Ge₂S₃SiSnTe₅ in P1 by HSE06 → theoretical band gap 1.18 eV